Relaxed structures from a DFT study of As on Ga's site at the P core of the perfect 60° dislocation in GaP (F-43m)

They can include metastable forms and reference structures, such as a clean host or a free molecule. Learned potentials proposed many of the starting structures, and made any amorphous part.

The defect in the dipole's cell (AsGa287P288), relaxed in r2SCAN:
576
Lattice="18.2202 -18.9769 -0.8794 21.7806 18.9769 0.4988 0 0 15.4207" pbc="T T T"
P 23.848 -0.413 -0.221
P 22.116 -3.564 0.005
Ga 17.612 -2.766 -0.012
Ga 24.331 -2.755 0.009
P 20.066 -6.725 0.146
Ga 22.282 -5.933 0.128
P 15.46 -3.601 0.071
P 19.883 -16.223 0.178
Ga 15.518 -15.416 0.242
Ga 22.191 -15.449 0.154
P 22.322 -13.064 0.206
Ga 17.877 -12.252 0.242
Ga 24.587 -12.278 0.233
P 17.91 -9.889 0.245
P 24.628 -9.878 0.215
Ga 20.127 -9.094 0.203
P 26.878 -6.641 0.194
Ga 15.631 -5.95 0.203
P 29.162 -3.287 0.178
P 10.644 -0.626 0.221
P 15.659 -13.056 0.301
Ga 26.879 -9.064 0.257
Ga 29.13 -5.749 0.257
Ga 13.527 -9.114 0.357
P 13.464 -6.785 0.357
Ga 11.161 -2.909 0.351
P 11.328 -9.886 0.48
Ga 31.618 -2.628 0.47
Ga 9.091 -6.1 0.578
P 38.89 -0.424 0.633
P 6.88 -6.793 0.693
P 9.059 -3.801 0.681
P 32.25 -0.308 0.704
Ga 34.563 0.432 0.665
Ga 4.974 -2.769 0.827
P 35.071 2.765 0.803
Ga 33.125 6.777 0.921
P 5.527 -0.447 1.011
Ga 7.869 0.336 1.029
Ga 1.176 0.411 1
Ga 30.913 3.813 0.962
P 30.902 6.108 1.02
P 8.514 2.654 1.11
P 28.755 3.006 1.115
Ga 28.671 9.873 1.123
Ga 10.932 3.338 1.24
P 10.894 5.792 1.218
Ga 26.503 6.802 1.196
P 13.136 9.096 1.236
P 26.464 9.124 1.215
P 24.342 5.946 1.308
Ga 13.138 6.671 1.286
P 19.876 9.08 1.332
Ga 15.391 9.883 1.306
Ga 22.091 9.881 1.305
P 22.14 12.241 1.334
P 15.446 12.275 1.311
Ga 24.356 13.055 1.291
P 15.639 2.738 1.424
Ga 17.85 3.549 1.448
Ga 24.466 3.598 1.367
P 17.704 5.919 1.364
Ga 19.919 6.714 1.359
Ga 17.716 13.038 1.353
P 17.904 15.406 1.414
P 24.522 15.411 1.369
Ga 20.187 16.212 1.422
P 13.857 -0.495 1.516
P 22.318 2.751 1.456
Ga 16.013 0.378 1.601
P 20.523 -0.422 1.684
P 27.16 -0.335 1.706
Ga 22.692 0.405 1.667
P 18.751 -3.573 1.938
Ga 20.938 -2.77 1.903
P 25.569 -3.509 1.979
Ga 14.331 -2.802 1.976
Ga 27.823 -2.652 2.033
Ga 29.074 0.871 1.958
Ga 18.812 -15.414 2.115
Ga 21.211 -12.263 2.136
P 21.25 -9.886 2.13
Ga 23.487 -9.091 2.132
P 16.741 -6.739 2.132
P 23.446 -6.707 2.071
Ga 18.933 -5.935 2.066
Ga 25.681 -5.893 2.097
P 16.558 -16.232 2.155
P 18.966 -13.048 2.16
Ga 14.606 -12.236 2.242
P 28 -9.909 2.202
Ga 16.812 -9.093 2.178
P 30.263 -6.609 2.214
P 14.615 -9.895 2.271
Ga 12.362 -6.016 2.296
P 12.23 -3.693 2.269
Ga 10.224 -9.14 2.426
Ga 32.551 -5.88 2.353
P 32.706 -3.492 2.405
P 10.189 -6.83 2.481
Ga 35.053 -2.747 2.466
Ga 5.837 -5.975 2.641
P 35.572 -0.413 2.581
Ga 37.864 0.404 2.568
P 5.917 -3.638 2.738
Ga 8.122 -2.96 2.672
Ga 31.364 0.696 2.673
Ga 34.11 3.651 2.75
P 34.181 5.98 2.829
P 2.212 -0.406 2.922
Ga 4.511 0.398 2.942
P 31.908 2.966 2.859
P 8.736 -0.69 2.987
P 5.031 2.739 2.988
Ga 7.377 3.479 3.033
Ga 29.81 6.836 2.971
P 29.777 9.143 3.028
Ga 27.656 3.761 3.064
P 7.476 5.877 3.052
P 27.615 6.07 3.107
Ga 9.758 6.634 3.124
Ga 12.009 9.932 3.144
P 12.181 2.625 3.211
P 14.31 5.895 3.237
Ga 23.233 6.736 3.239
P 16.521 9.084 3.241
P 23.186 9.089 3.226
Ga 25.379 9.906 3.157
P 25.407 12.246 3.204
Ga 12.618 0.258 3.339
P 25.577 2.804 3.3
Ga 14.418 3.505 3.308
P 21.043 5.921 3.29
Ga 16.548 6.702 3.277
Ga 18.76 9.87 3.259
P 18.82 12.241 3.276
Ga 21.061 13.041 3.271
P 21.253 15.403 3.334
Ga 23.503 16.233 3.312
P 19.008 2.75 3.397
Ga 21.193 3.561 3.37
P 17.185 -0.423 3.576
P 23.848 -0.413 3.634
Ga 19.363 0.395 3.574
Ga 25.98 0.48 3.588
Ga 17.607 -2.766 3.842
P 15.453 -3.599 3.925
P 22.115 -3.565 3.859
Ga 24.331 -2.756 3.863
P 19.87 -16.217 4.043
Ga 22.16 -15.423 4.042
P 20.067 -6.729 4.001
P 26.877 -6.645 4.048
Ga 22.281 -5.934 3.982
P 29.16 -3.29 4.032
Ga 15.523 -15.417 4.097
P 22.312 -13.048 4.072
Ga 17.881 -12.255 4.098
Ga 24.581 -12.278 4.094
P 17.911 -9.891 4.1
P 24.625 -9.88 4.071
Ga 20.13 -9.099 4.058
Ga 26.877 -9.07 4.111
Ga 15.628 -5.948 4.057
Ga 29.128 -5.754 4.111
P 10.641 -0.651 4.1
P 15.662 -13.057 4.154
Ga 13.524 -9.109 4.211
P 13.459 -6.779 4.21
Ga 11.168 -2.92 4.229
P 11.325 -9.879 4.334
Ga 31.614 -2.629 4.324
Ga 9.097 -6.117 4.443
P 6.88 -6.787 4.544
P 38.895 -0.421 4.486
Ga 34.56 0.432 4.517
P 9.077 -3.827 4.565
P 32.247 -0.309 4.558
Ga 4.971 -2.756 4.692
P 35.075 2.765 4.656
Ga 30.914 3.813 4.817
Ga 33.124 6.783 4.776
P 5.518 -0.439 4.883
Ga 7.866 0.306 4.909
Ga 1.182 0.415 4.858
P 30.903 6.108 4.874
P 8.499 2.636 4.968
P 28.756 3.005 4.969
Ga 28.669 9.878 4.975
Ga 10.916 3.328 5.098
P 10.887 5.783 5.074
Ga 13.131 6.665 5.142
Ga 26.503 6.804 5.05
P 13.134 9.09 5.091
P 26.464 9.127 5.068
Ga 24.357 13.06 5.148
Ga 24.468 3.599 5.221
P 17.699 5.917 5.217
P 24.343 5.948 5.162
Ga 19.916 6.713 5.213
P 19.875 9.079 5.186
Ga 15.389 9.88 5.16
Ga 22.091 9.883 5.16
P 22.141 12.244 5.189
P 15.447 12.273 5.165
Ga 17.718 13.038 5.206
P 24.524 15.415 5.227
P 15.627 2.732 5.274
P 22.32 2.751 5.31
Ga 17.841 3.546 5.299
P 17.911 15.407 5.265
Ga 20.198 16.214 5.271
P 13.844 -0.501 5.377
P 20.522 -0.422 5.539
Ga 16.001 0.373 5.459
Ga 22.692 0.405 5.522
P 27.161 -0.336 5.56
P 18.75 -3.573 5.79
P 25.569 -3.509 5.833
Ga 14.331 -2.803 5.837
Ga 20.938 -2.77 5.757
Ga 29.075 0.87 5.814
P 23.446 -6.707 5.926
Ga 18.933 -5.935 5.919
Ga 27.823 -2.652 5.888
P 16.557 -16.232 6.014
Ga 18.811 -15.414 5.985
P 18.965 -13.048 6.021
Ga 21.21 -12.262 6.008
P 21.25 -9.885 5.992
Ga 16.812 -9.093 6.031
Ga 23.486 -9.091 5.989
P 16.741 -6.739 5.985
Ga 25.68 -5.893 5.95
Ga 14.607 -12.237 6.095
P 14.616 -9.896 6.122
P 27.999 -9.91 6.057
P 30.262 -6.61 6.068
P 12.235 -3.7 6.142
Ga 12.361 -6.021 6.157
Ga 32.551 -5.881 6.206
Ga 10.224 -9.141 6.288
P 32.706 -3.493 6.256
Ga 35.052 -2.748 6.315
P 10.188 -6.833 6.351
P 35.57 -0.413 6.432
Ga 37.86 0.404 6.419
Ga 5.837 -5.975 6.495
Ga 8.124 -2.96 6.542
Ga 31.365 0.696 6.528
P 5.918 -3.638 6.595
Ga 34.11 3.65 6.602
P 31.908 2.966 6.714
P 34.181 5.98 6.681
P 2.204 -0.406 6.784
Ga 4.5 0.401 6.811
Ga 29.811 6.835 6.823
P 8.732 -0.689 6.887
P 5.027 2.739 6.851
Ga 7.374 3.477 6.892
Ga 27.656 3.76 6.918
P 7.475 5.875 6.91
P 29.777 9.141 6.878
P 27.615 6.069 6.96
Ga 9.757 6.633 6.981
Ga 12.009 9.931 6.998
Ga 25.379 9.906 7.011
P 12.177 2.62 7.065
P 14.309 5.892 7.092
P 21.043 5.921 7.143
Ga 16.547 6.7 7.132
Ga 23.233 6.736 7.093
P 16.52 9.082 7.096
P 23.186 9.089 7.08
Ga 18.759 9.869 7.113
P 18.819 12.24 7.13
P 25.407 12.246 7.06
Ga 21.059 13.04 7.125
Ga 12.602 0.25 7.206
P 19.008 2.75 7.247
P 25.577 2.804 7.154
Ga 14.414 3.501 7.161
Ga 21.194 3.56 7.222
P 21.25 15.403 7.189
Ga 23.498 16.233 7.169
P 17.183 -0.424 7.432
Ga 19.361 0.395 7.428
Ga 25.98 0.48 7.442
P 23.849 -0.413 7.488
P 22.115 -3.564 7.714
Ga 17.611 -2.766 7.697
Ga 24.331 -2.756 7.718
Ga 22.281 -5.933 7.837
P 15.46 -3.599 7.781
P 19.88 -16.223 7.907
Ga 22.187 -15.444 7.928
P 22.319 -13.061 7.938
P 24.627 -9.879 7.927
Ga 20.127 -9.094 7.914
P 20.065 -6.725 7.855
P 26.878 -6.641 7.901
Ga 15.631 -5.949 7.913
P 29.162 -3.287 7.886
Ga 15.518 -15.416 7.953
P 15.659 -13.056 8.01
Ga 17.877 -12.252 7.955
Ga 24.585 -12.278 7.954
P 17.909 -9.889 7.955
Ga 26.878 -9.064 7.965
Ga 29.13 -5.749 7.964
P 10.632 -0.654 8.009
Ga 13.528 -9.118 8.065
P 13.466 -6.79 8.063
Ga 11.161 -2.925 8.097
P 11.329 -9.889 8.189
Ga 31.618 -2.628 8.178
Ga 9.09 -6.104 8.311
P 38.879 -0.425 8.337
P 6.879 -6.797 8.393
P 32.25 -0.308 8.413
Ga 34.563 0.432 8.372
P 9.059 -3.808 8.454
P 35.071 2.765 8.511
Ga 4.966 -2.768 8.55
Ga 33.125 6.775 8.63
P 5.503 -0.446 8.747
Ga 1.16 0.413 8.713
Ga 30.913 3.813 8.671
P 30.902 6.108 8.729
Ga 7.839 0.325 8.794
P 8.508 2.643 8.829
P 28.755 3.005 8.824
Ga 28.67 9.869 8.826
P 10.891 5.788 8.93
Ga 26.502 6.8 8.904
P 13.135 9.093 8.945
P 26.463 9.122 8.921
Ga 10.928 3.334 8.957
P 24.341 5.945 9.016
Ga 13.136 6.668 8.999
P 19.875 9.078 9.04
Ga 15.39 9.882 9.015
Ga 22.09 9.88 9.015
P 22.138 12.241 9.043
P 15.445 12.274 9.018
Ga 24.354 13.055 9.004
P 15.638 2.734 9.122
Ga 24.466 3.597 9.076
P 17.703 5.917 9.07
Ga 19.918 6.712 9.066
Ga 17.714 13.036 9.059
P 17.901 15.405 9.117
P 24.517 15.41 9.082
Ga 20.183 16.211 9.121
P 13.842 -0.498 9.24
P 22.318 2.75 9.164
Ga 17.849 3.546 9.15
Ga 16.002 0.374 9.315
P 20.523 -0.422 9.393
P 27.161 -0.336 9.415
Ga 22.692 0.404 9.376
P 18.752 -3.573 9.646
Ga 20.939 -2.77 9.612
P 25.569 -3.508 9.689
Ga 14.338 -2.802 9.691
Ga 27.824 -2.652 9.743
Ga 29.075 0.87 9.667
Ga 18.807 -15.414 9.837
P 21.249 -9.881 9.845
Ga 23.487 -9.089 9.843
P 16.742 -6.739 9.84
P 23.446 -6.706 9.78
Ga 18.934 -5.934 9.775
Ga 25.681 -5.892 9.806
P 16.554 -16.232 9.868
P 18.964 -13.047 9.875
Ga 21.209 -12.257 9.859
P 28.005 -9.894 9.911
Ga 16.812 -9.093 9.887
P 30.265 -6.601 9.922
Ga 14.606 -12.238 9.952
P 14.616 -9.898 9.979
Ga 12.369 -6.036 10.009
P 12.252 -3.718 9.985
Ga 10.226 -9.153 10.139
Ga 32.555 -5.875 10.061
P 32.708 -3.489 10.113
P 10.195 -6.847 10.198
Ga 35.055 -2.746 10.173
Ga 5.835 -5.998 10.341
P 35.571 -0.412 10.289
Ga 37.861 0.404 10.278
Ga 8.082 -2.935 10.438
Ga 31.365 0.695 10.383
P 5.89 -3.67 10.454
Ga 34.109 3.649 10.459
P 34.18 5.978 10.538
P 2.173 -0.417 10.632
P 31.906 2.966 10.569
Ga 4.471 0.353 10.683
P 5.074 2.7 10.732
Ga 29.809 6.834 10.679
P 29.775 9.14 10.735
P 8.73 -0.628 10.825
Ga 7.446 3.492 10.782
Ga 27.655 3.759 10.774
P 7.491 5.889 10.769
P 27.614 6.069 10.815
Ga 9.774 6.656 10.837
P 12.208 2.647 10.92
P 14.321 5.904 10.947
Ga 23.231 6.73 10.947
P 16.522 9.087 10.95
P 23.181 9.081 10.935
Ga 12.016 9.944 10.851
Ga 25.376 9.895 10.864
P 25.4 12.231 10.913
P 25.575 2.804 11.009
Ga 14.438 3.51 11.009
P 21.041 5.918 10.999
Ga 16.555 6.704 10.984
Ga 18.759 9.868 10.966
P 18.813 12.238 10.983
Ga 21.051 13.034 10.978
P 21.229 15.397 11.037
Ga 23.471 16.222 11.016
Ga 12.603 0.275 11.066
P 19.006 2.749 11.104
Ga 21.192 3.558 11.078
P 17.189 -0.424 11.285
P 23.849 -0.413 11.343
Ga 19.364 0.395 11.282
Ga 25.98 0.48 11.297
P 15.462 -3.601 11.636
P 22.116 -3.564 11.57
Ga 17.613 -2.766 11.553
Ga 24.332 -2.756 11.574
P 20.066 -6.725 11.711
Ga 22.282 -5.933 11.693
P 29.162 -3.286 11.742
P 19.878 -16.221 11.754
Ga 15.517 -15.417 11.808
Ga 22.181 -15.436 11.754
P 22.319 -13.055 11.783
Ga 17.877 -12.252 11.809
Ga 24.586 -12.272 11.804
P 17.91 -9.889 11.81
P 24.627 -9.874 11.781
Ga 20.127 -9.093 11.769
Ga 26.88 -9.062 11.821
P 26.878 -6.64 11.758
Ga 15.632 -5.95 11.768
Ga 29.131 -5.749 11.821
P 15.659 -13.057 11.866
Ga 13.527 -9.118 11.922
P 13.467 -6.79 11.923
Ga 11.18 -2.931 11.922
P 10.658 -0.661 11.887
P 11.328 -9.888 12.045
Ga 31.618 -2.628 12.035
Ga 9.093 -6.131 12.149
P 38.886 -0.422 12.198
Ga 34.562 0.431 12.229
P 6.876 -6.795 12.253
P 9.09 -3.838 12.271
P 32.249 -0.308 12.269
Ga 4.808 -2.915 12.388
P 35.071 2.764 12.367
P 5.364 -0.694 12.549
Ga 30.913 3.813 12.527
Ga 33.125 6.775 12.487
Ga 1.169 0.413 12.572
P 30.901 6.108 12.585
As 7.652 0.471 12.662
P 8.726 2.756 12.686
P 28.755 3.005 12.68
Ga 28.668 9.871 12.685
Ga 11.028 3.46 12.811
P 10.95 5.875 12.784
Ga 26.502 6.801 12.76
P 13.157 9.132 12.8
P 26.462 9.123 12.778
Ga 24.466 3.597 12.932
P 17.697 5.913 12.928
P 24.34 5.945 12.872
Ga 13.175 6.724 12.853
Ga 19.911 6.703 12.923
P 19.861 9.064 12.896
Ga 15.407 9.903 12.87
Ga 22.073 9.854 12.87
P 22.102 12.204 12.899
P 15.455 12.289 12.875
Ga 17.723 13.045 12.916
Ga 24.308 12.988 12.857
P 24.401 15.318 12.936
P 15.632 2.735 12.985
P 22.317 2.751 13.02
Ga 17.844 3.543 13.009
P 17.909 15.411 12.976
Ga 20.192 16.214 12.983
P 13.857 -0.503 13.083
P 20.524 -0.422 13.248
Ga 16.011 0.376 13.167
Ga 22.693 0.405 13.231
P 27.16 -0.335 13.271
P 18.752 -3.573 13.503
P 25.569 -3.508 13.545
Ga 14.34 -2.806 13.546
Ga 20.94 -2.769 13.468
Ga 29.074 0.871 13.525
P 23.446 -6.705 13.636
Ga 18.934 -5.934 13.631
Ga 27.824 -2.651 13.599
P 16.554 -16.232 13.723
Ga 18.807 -15.414 13.686
P 18.965 -13.047 13.728
Ga 21.209 -12.257 13.708
P 21.249 -9.881 13.699
Ga 16.812 -9.093 13.743
Ga 23.487 -9.088 13.699
P 16.743 -6.739 13.696
Ga 25.681 -5.892 13.662
Ga 14.605 -12.238 13.808
P 14.616 -9.897 13.836
P 28.005 -9.894 13.769
P 30.266 -6.601 13.78
P 12.246 -3.707 13.838
Ga 12.366 -6.027 13.864
Ga 32.555 -5.875 13.919
Ga 10.225 -9.149 13.996
P 32.709 -3.488 13.97
Ga 35.056 -2.746 14.031
P 10.193 -6.842 14.053
P 35.572 -0.412 14.147
Ga 37.862 0.404 14.136
Ga 5.836 -5.992 14.211
Ga 8.094 -2.945 14.198
Ga 31.365 0.695 14.24
P 5.895 -3.662 14.286
Ga 34.109 3.649 14.315
P 31.906 2.966 14.425
P 34.18 5.978 14.394
P 8.736 -0.652 14.506
P 2.196 -0.421 14.489
Ga 4.508 0.339 14.468
P 5.081 2.695 14.525
Ga 29.809 6.835 14.536
Ga 7.446 3.494 14.564
Ga 27.655 3.76 14.63
P 7.493 5.889 14.614
P 29.775 9.142 14.592
P 27.614 6.07 14.672
Ga 9.775 6.656 14.689
Ga 12.016 9.944 14.71
Ga 25.377 9.897 14.724
P 12.213 2.651 14.779
P 14.323 5.909 14.803
Ga 16.556 6.707 14.845
Ga 23.232 6.731 14.805
P 16.523 9.089 14.807
P 23.182 9.082 14.791
Ga 18.76 9.869 14.826
P 18.814 12.239 14.843
P 25.402 12.233 14.769
Ga 21.052 13.034 14.84
Ga 12.637 0.279 14.904
P 25.575 2.804 14.865
Ga 14.438 3.517 14.883
Ga 21.192 3.559 14.934
P 21.041 5.919 14.855
P 21.232 15.397 14.906
Ga 23.475 16.222 14.887
P 19.006 2.75 14.961
P 17.19 -0.424 15.14
Ga 19.366 0.395 15.138
Ga 25.98 0.48 15.153
